{"formula": "Sr2Pd3BiSb4", "sg": "P-4m2", "xc": "r2SCAN+rVV10", "Pd–Sb nearest-neighbor distance [Å]": 2.63, "Bi–Sb nearest-neighbor distance [Å]": 3.01, "Sr–Sb nearest-neighbor distance [Å]": 3.51}
{"formula": "In11Ni6Nd5", "sg": "Cmmm, orthorhombic", "xc": "DFT-r2SCAN", "minimum Ni–Ni interatomic distance [Å]": 2.43, "Ni–In nearest-neighbor distance [Å]": 2.58, "Nd–Ni nearest-neighbor distance [Å]": 2.86}
{"formula": "Cu9PdNi2", "sg": "P4/mmm, tetragonal", "xc": "DFT-r2SCAN", "minimum Cu–Cu interatomic distance [Å]": 2.50, "Ni–Cu nearest-neighbor distance [Å]": 2.50, "Pd–Cu nearest-neighbor distance [Å]": 2.54}
{"formula": "TcH6F12", "sg": "R-3, rhombohedral", "xc": "r2SCAN+rVV10", "H–F nearest-neighbor distance [Å]": 0.97, "Tc–F nearest-neighbor distance [Å]": 1.82}
{"formula": "Ru2YSiP", "sg": "I4mm, tetragonal", "xc": "DFT-r2SCAN", "Ru–P nearest-neighbor distance [Å]": 2.33, "Ru–Si nearest-neighbor distance [Å]": 2.37, "Y–Ru nearest-neighbor distance [Å]": 3.11}
{"formula": "RbTa2Se4", "sg": "C2/m", "xc": "r2SCAN+rVV10", "Ta–Se nearest-neighbor distance [Å]": 2.59, "Rb–Se nearest-neighbor distance [Å]": 3.33}
{"formula": "C18H20CuN4O6", "sg": "P-1", "xc": "r2SCAN+rVV10", "H–O nearest-neighbor distance [Å]": 1.01, "H–C nearest-neighbor distance [Å]": 1.08, "C–O nearest-neighbor distance [Å]": 1.26, "N–C nearest-neighbor distance [Å]": 1.28, "minimum C–C interatomic distance [Å]": 1.38, "Cu–O nearest-neighbor distance [Å]": 1.98}
{"formula": "PtZnSr2O6", "sg": "P2_1/c, monoclinic", "xc": "DFT-r2SCAN", "Pt–O nearest-neighbor distance [Å]": 1.95, "Zn–O nearest-neighbor distance [Å]": 2.05, "Sr–O nearest-neighbor distance [Å]": 2.51}
{"formula": "InRuCe", "sg": "C2/m, monoclinic", "xc": "DFT-r2SCAN", "Ce–Ru nearest-neighbor distance [Å]": 2.22, "Ru–In nearest-neighbor distance [Å]": 2.78}
{"formula": "TiMgRb2S4", "sg": "I-4, tetragonal", "xc": "r2SCAN+rVV10", "Ti–S nearest-neighbor distance [Å]": 2.27, "Mg–S nearest-neighbor distance [Å]": 2.43, "Rb–S nearest-neighbor distance [Å]": 3.23}
{"formula": "Hf4FeBi2", "sg": "I4/mcm", "xc": "DFT-r2SCAN", "minimum Fe–Fe interatomic distance [Å]": 2.60, "Hf–Fe nearest-neighbor distance [Å]": 2.68, "Hf–Bi nearest-neighbor distance [Å]": 3.04}
{"formula": "TaCo2Ni", "sg": "I-4m2", "xc": "DFT-r2SCAN", "Co–Ni nearest-neighbor distance [Å]": 2.58, "Ta–Co nearest-neighbor distance [Å]": 2.58}
{"formula": "SrSnTe3", "sg": "Pnma", "xc": "r2SCAN+rVV10", "Sn–Te nearest-neighbor distance [Å]": 2.87, "Sr–Te nearest-neighbor distance [Å]": 3.38}
{"formula": "PaMg2Rb3O6", "sg": "C2/m, monoclinic", "xc": "DFT-r2SCAN", "Mg–O nearest-neighbor distance [Å]": 2.20, "Pa–O nearest-neighbor distance [Å]": 2.20, "Rb–O nearest-neighbor distance [Å]": 2.83}
{"formula": "PaTl2Li2Se4", "sg": "C2/m, monoclinic", "xc": "r2SCAN+rVV10", "Li–Se nearest-neighbor distance [Å]": 2.54, "Pa–Se nearest-neighbor distance [Å]": 2.87, "Tl–Se nearest-neighbor distance [Å]": 3.33}
{"formula": "ZnAgY2As2O2", "sg": "P-4m2, tetragonal", "xc": "DFT-r2SCAN", "Y–O nearest-neighbor distance [Å]": 2.24, "Ag–As nearest-neighbor distance [Å]": 2.62, "Zn–As nearest-neighbor distance [Å]": 2.62}
{"formula": "Ag5Na3Cl8", "sg": "R-3m, rhombohedral", "xc": "DFT-r2SCAN", "Ag–Cl nearest-neighbor distance [Å]": 2.78, "Na–Cl nearest-neighbor distance [Å]": 2.79}
{"formula": "AlMn2O4", "sg": "Pnma, orthorhombic", "xc": "r2SCAN+U", "Al–O nearest-neighbor distance [Å]": 1.71, "Mn–O nearest-neighbor distance [Å]": 1.95}
{"formula": "InPdSrBa", "sg": "R3m, rhombohedral", "xc": "r2SCAN+rVV10", "Pd–In nearest-neighbor distance [Å]": 2.72, "Sr–In nearest-neighbor distance [Å]": 3.35, "Ba–Pd nearest-neighbor distance [Å]": 3.47}
{"formula": "C16H19IO3S", "sg": "P-1, triclinic", "xc": "r2SCAN+rVV10", "C–H nearest-neighbor distance [Å]": 1.08, "C–O nearest-neighbor distance [Å]": 1.36, "minimum C–C interatomic distance [Å]": 1.37, "O–S nearest-neighbor distance [Å]": 1.45, "C–I nearest-neighbor distance [Å]": 2.10}
{"formula": "Au2Ag2Cu3", "sg": "C2/m, monoclinic", "xc": "DFT-r2SCAN", "Cu–Au nearest-neighbor distance [Å]": 2.60, "Cu–Ag nearest-neighbor distance [Å]": 2.74}
{"formula": "Zn4Eu8Ba5O21", "sg": "I4/m, tetragonal", "xc": "DFT-r2SCAN", "Zn–O nearest-neighbor distance [Å]": 1.98, "Eu–O nearest-neighbor distance [Å]": 2.31, "Ba–O nearest-neighbor distance [Å]": 2.65}
{"formula": "Zr2Sb", "sg": "Pnma, orthorhombic", "xc": "DFT-r2SCAN", "Zr–Sb nearest-neighbor distance [Å]": 2.87}
{"formula": "Ba4CaCu2O9C", "sg": "Amm2, orthorhombic", "xc": "r2SCAN+U", "remark": "Its Cu is formally divalent, but has no moment here. Opposed spins weren't tried, and may lie lower and have a far wider gap, so this state and its values may be false", "C–O nearest-neighbor distance [Å]": 1.29, "Cu–O nearest-neighbor distance [Å]": 1.81, "Ca–O nearest-neighbor distance [Å]": 2.20, "Ba–O nearest-neighbor distance [Å]": 2.77}
{"formula": "C14H15NO2S", "sg": "P-1", "xc": "r2SCAN+rVV10", "H–N nearest-neighbor distance [Å]": 1.02, "C–H nearest-neighbor distance [Å]": 1.08, "minimum C–C interatomic distance [Å]": 1.39, "O–S nearest-neighbor distance [Å]": 1.43}
{"formula": "In4Pd2Tm5", "sg": "Pbam, orthorhombic", "xc": "DFT-r2SCAN", "Tm–Pd nearest-neighbor distance [Å]": 2.78, "Pd–In nearest-neighbor distance [Å]": 2.91, "Tm–In nearest-neighbor distance [Å]": 3.16}
{"formula": "In5PdMg6", "sg": "Cmmm, orthorhombic", "xc": "DFT-r2SCAN", "Mg–In nearest-neighbor distance [Å]": 2.91, "Mg–Pd nearest-neighbor distance [Å]": 2.93, "minimum In–In interatomic distance [Å]": 3.10}
{"formula": "Sn2In2SrBa", "sg": "P6_3/mmc, hexagonal", "xc": "DFT-r2SCAN", "In–Sn nearest-neighbor distance [Å]": 2.92, "Ba–In nearest-neighbor distance [Å]": 3.46, "Sr–Sn nearest-neighbor distance [Å]": 3.48}
{"formula": "SnPdSr", "sg": "C2/m, monoclinic", "xc": "DFT-r2SCAN", "Pd–Sn nearest-neighbor distance [Å]": 2.66, "Sr–Pd nearest-neighbor distance [Å]": 2.96}
{"formula": "Rb2TeS4", "sg": "C2/m, monoclinic", "xc": "r2SCAN+rVV10", "minimum S–S interatomic distance [Å]": 2.08, "Te–S nearest-neighbor distance [Å]": 2.71, "Rb–S nearest-neighbor distance [Å]": 3.36}
{"formula": "Mg6RuGa2", "sg": "P-62m", "xc": "DFT-r2SCAN", "Mg–Ru nearest-neighbor distance [Å]": 2.72, "Mg–Ga nearest-neighbor distance [Å]": 2.87}
{"formula": "TcAg2RbCl8", "sg": "P-1, triclinic", "xc": "r2SCAN+rVV10", "Tc–Cl nearest-neighbor distance [Å]": 2.35, "Ag–Cl nearest-neighbor distance [Å]": 2.50, "Rb–Cl nearest-neighbor distance [Å]": 3.21}